crystal	system	method	remark	result
thermal CoSi ALD with the precursor [Co(tmeda)Cl2] pulsed before the co-reactant SiH3CH3 on the mixed Co–Si termination of CoSi(100)	doses: 10 Pa for 2 s then 100 Pa for 10 s, with 5 s purges, tmeda: tetramethylethylenediamine	a mean-field microkinetic model on r²SCAN+rVV10//rev-vdW-DF2 (worse than guessing on published processes)	this model missed its lab check; growth from the precursor alone may be false; the precursor already loosens a ligand as it lands; the model has no sink for the precursor's carbon, so any that stays limits growth; some by-products' volatility is assumed; the slab's lower magnetic state isn't used; no growth of CoSi, with solid SiC favoured; that may be false, as this functional puts deposition too far uphill; not yet steady	net Co loading per cycle at T = 200 °C 0.11 atoms/nm²; net Si loading per cycle at T = 200 °C 0.22 atoms/nm²; net Co loading per cycle at T = 400 °C 0.00 atoms/nm²; net Si loading per cycle at T = 400 °C 0.0095 atoms/nm²
thermal CoSi2 ALD on Si-terminated CoSi2(111) with the β-diketonate precursor Co(acac)3 pulsed before the co-reactant SiH3N(CH3)2	doses: 10 Pa for 2 s then 100 Pa for 10 s, with 5 s purges, acac: acetylacetonate	a mean-field microkinetic model on rev-vdW-DF2 (worse than guessing on published processes)	this model missed its lab check; growth from the precursor alone may be false; the model has no sink for the precursor's carbon, so any that stays limits growth; no growth of CoSi2, with solid SiO2 favoured; that may be false, as this functional puts deposition too far uphill; not yet steady	net Co loading per cycle at T = 400 °C 0.015 atoms/nm²; net Si loading per cycle at T = 400 °C 0.030 atoms/nm²